ZrNbGa6 (P4/mmm); r2SCAN; Zr 4d projected DOS at the Fermi level (states/eV per Zr atom): 0.40; Nb 4d projected DOS at the Fermi level (states/eV per Nb atom): 0.47; Ga 4s projected DOS at the Fermi level (states/eV per Ga atom): 0.007; Ga 4p projected DOS at the Fermi level (states/eV per Ga atom): 0.065
CsK2In3F12 (R-3m); HSE06; calculated bandgap energy: 6.68 eV
Na3GaSe3 (P2_1/c, no. 14); r2SCAN+rVV10; average Bader charge of Na: 0.86 e; average Bader charge of Ga: 1.03 e; average Bader charge of Se: -1.20 e
ZrRh4Zn2In (P4/mmm, no. 123); r2SCAN; DOS at EF: 0.20 per eV per atom